First-principles data

We ran r²SCAN on the gadolinium palladium antimonide Gd5Pd2Sb (#140) and found that its magnetic moment is 4.92 μB/atom.
We ran r²SCAN on the (112) surface of BaPd2PbAs (P4/nmm) and found that its surface energy is 0.56 J/m2.
When Sc7AsS5 (#63) is calculated with r²SCAN+rVV10, the formation energy is -1.92 eV/atom.
We ran r²SCAN on the (10-12) surface plane of magnesium nickel antimonide MgNi2Sb (#194) (no spin) and found that its surface energy is 1.23 J/m2.
We ran r²SCAN on the (10-12) surface plane of lanthanum silver fluoride LaAgF4 (#174) and found that its surface energy is 0.60 J/m2.
When Zr5SiSb3 (#193) is calculated with r²SCAN, the elongation of the equilibrium shape is 1.06, the flatness of the equilibrium shape is 1, the share of the equilibrium shape on its main form of face is 50 %, the mean surface energy of the equilibrium shape is 1.26 J/m², the formation energy of a 5 nm particle is -0.683 eV per atom and the sphericity of the equilibrium shape is 0.93.
We ran HSE06+D3 on ordered AgGaSe1.5S0.5 (#5) and found that its calculated band gap is 1.75 eV.
When the (111) surface plane of Rh13Pt3 intermetallic (#38) is calculated with r²SCAN, the surface energy is 2.15 J/m2.